First-principles data

When the ZrS₂ monolayer supported on a polar α-In₂Se₃-like Ga₂Se₃ monolayer (1×1 cell on a 1×1 polar layer, mismatch taken up by the polar layer, as its dipole flips from pointing away from ZrS₂ to pointing at it) is calculated with rev-vdW-DF2 with spin-orbit coupling (remark: not checked against measurements; rough, as the gap is nearly or fully closed), the Δ[E_VBM(ZrS₂) − E_VBM(polar layer)] is -0.389 eV, the shift of the ZrS₂ conduction band minimum relative to that of the polar layer is -0.396 eV and the mean electrostatic potential shift Δφ at the atoms of ZrS₂ minus that at the atoms of the polar layer is 0.422 V.
We ran optB88-vdW//rev-vdW-DF2 on the reaction Ru(acac)2(CO)2* → Ru(acac)2(CO)* + CO* on Ru(0001) precovered with 5.0 H per nm² (1.59 nm² cell, acac: acetylacetonate) (remark: the same calculation in rev-vdW-DF2 missed its lab check on clean surfaces' barriers; the search may have missed a lower arrangement of the layer) and found that its activation energy (E_a) relative to the adsorbed reactant state is 0.06 eV and its transition-state destabilization relative to the clean surface, both energies referenced to the gas (positive = less stable) is 0.16 eV.
When a Cl atom (in Cl3H3MoN2; bonded to Mo; one of 2 alike) of the adsorbed product of the step O-MoCl4* + N2H4 → O-MoCl3(NHNH2)* + HCl (earlier: MoCl5 binds at O-H and loses Cl as HCl) on α-cristobalite SiO₂(101) slab with single (Q3) silanols at a coverage of 4.9 nm⁻² (at a coverage of 0.61/nm²) is calculated with r2SCAN ΔSCF on r2SCAN+rVV10 geometries (remark: its lab check passed, but had no case like this; the product may have lower forms), the Cl 2p3/2 binding energy (referenced to the vacuum level of the adsorbate-free surface, calibrated to one measured line) is 204.99 eV.
When an O atom (bonded to 2 In and 2 Ga; 2.46 Å from the defect) at an O vacancy (charge 0; the missing O was bonded to 1 In and 2 Ga; nearest metals Ga at 1.3 Å, Ga at 1.7 Å, In at 2.5 Å, Ga at 3.1 Å and Ga at 3.4 Å) in a-In–Ga–Zn–O with cation ratio In:Ga:Zn = 1:4:1 is calculated with DFT (r2SCAN) (remark: such values missed their lab check; a learned potential made the glass), the C_Q(¹⁷O) is -2.49 MHz and the η_Q is 0.78.
We ran DFT (r2SCAN) on Ag on Hf's site in HfZrO4 (Pc) (polar orthorhombic phase, Hf and Zr in alternate (001) planes, charge -3) (remark: such values missed their lab check, which had only other elements) and found that its mean initial-state Zr 3d binding energy shift of 2 atoms at 3.4 Å from the defect centre, relative to the pristine crystal is -0.59 eV, its mean initial-state Zr 3d binding energy shift of 2 atoms at 3.5 Å from the defect centre, relative to the pristine crystal is -0.52 eV and its mean initial-state Zr 3d binding energy shift of 2 atoms at 3.6 Å from the defect centre, relative to the pristine crystal is -0.63 eV.
When the reaction Si-H* + Hf(MeCp)2Me(OMe) → Si-Hf(MeCp)2(OMe)* + CH4 (Hf(MeCp)2Me(OMe) = methoxo(methyl)bis(methylcyclopentadienyl)hafnium) on Si(100) (2×1) reconstructed surface with every dimer atom capped by one H (supercell area 1.18 nm², p_gas = 10 Pa) is calculated with transition-state theory on optB88-vdW//r2SCAN+rVV10 (remark: r2SCAN+rVV10 missed its lab check on sticking probabilities; with estimated vibrations), the Arrhenius activation energy of the reaction from the adsorbed state at 250 °C is 1.42 eV, the log k (base 10, k in s⁻¹) for the surface reaction from the adsorbed state at 250 °C is -0.4, the log10 of the backward rate constant (s⁻¹) at 250 °C is 0.8 and the log10 of the reaction probability per surface collision at 250 °C is -11.3.
We ran ωB97M-V//ωB97X-D3(BJ) on gas-phase NH₂ elimination from RuCl₃(NH₂)⁻ yielding RuCl₃⁻ (remark: not checked against measurements; a ground state's spin is unsure) and found that its energy of dissociation at 0 K is 2.02 eV.
We ran r2SCAN+rVV10 on a (110)-oriented SrTiO₃/LaAlO₃ perovskite superlattice (1 and 1 cation planes in turn, stress-free, space group Pmma) (remark: not checked against measurements) and found that its mean titanium–ligand distance is 1.938 Å, its shortest nearest-neighbour bond length at Ti sites is 1.935 Å, its effective coordination number (ECoN) of Ti is 6, its maximum Ti displacement from the ideal position is 0.00 Å and its maximum O displacement from the ideal position is 0.22 Å.